First-principles data

- ordered Si2.5Ge0.5C2 (Cm): LDA N(E) within ~0.4 eV of EF 0.085 states/eV per atom
- In2GaAs3(100) surface (I-4m2), film thickness 6.3 Å: LDA ionization potential 4.9 eV
- rock-salt HfN: PBE a-axis length 4.548 Å; vs experimental value: a = 4.52 Å (fcc)
- SnC(11-20) surface (P3m1), film thickness 5.4 Å: LDA work function Φ 4.6 eV
- HfZrCl8 (P2): rVV10 (remark: doubtful) conduction-band effective mass 5.81 m_0
- ordered Na0.5Li0.5Ta0.5Nb0.5O3 (R3): PBEsol a-axis length 5.281 Å, unit cell dimension c 14.85 Å
- Mo8MnCoPt2Ni4 (I4/mmm): LDA N(E) within ~0.4 eV of EF 0.834 states/eV per atom, spin polarization near EF 2.01 %, largest on-site spin moment 0.602 Bohr magnetons
- Al3Co (Pm-3m): LDA (remark: doubtful: it includes the strain energy of another functional's geometry) ΔE_mix vs. Fm-3m Al and Fm-3m Co -243.0 meV per atom